{"compound": "AgAlSiTe4", "space_group": "I-4", "method": "HSE06", "bulk elastic modulus [GPa]": 28}
{"compound": "SrCa2N2", "space_group": "P-3m1", "system": "(11-20) face, 9.8 Å film", "method": "r2SCAN+rVV10", "CBM depth below vacuum [eV]": 2.05}
{"compound": "AuSnInSe3", "space_group": "Cmcm", "method": "HSE06", "calculated energy band gap [eV]": 0.99}
{"compound": "cobalt dibromide", "space_group": "P-3m1", "method": "vdW-DF-cx+U+SOC", "net magnetization [μB/atom]": 1.00}
{"compound": "CrSeI", "space_group": "P21/m", "system": "sheet, 2 layers", "method": "rVV10", "remark": "doubtful", "harmonic average of the effective mass of holes over crystal directions [m_0]": 0.978}
{"compound": "hexagonal yttrium disilicide", "system": "Re at the Y position, 12.5% Re", "method": "r2SCAN", "c-axis length [Å]": 3.930, "average of the 12 shortest interatomic distances from the doping site [Å]": 2.962, "ΔV_atom/V_atom [%]": -1.115}
{"compound": "Y2NiF8", "space_group": "C2/m", "method": "r2SCAN+rVV10", "calculated energy band gap [eV]": 3.29}
{"compound": "Ga2SeSTe", "space_group": "Cc", "method": "r2SCAN", "mean Se–neighbor distance (3 nearest neighbors) [Å]": 2.454, "mean S–neighbor distance (3 nearest neighbors) [Å]": 2.334}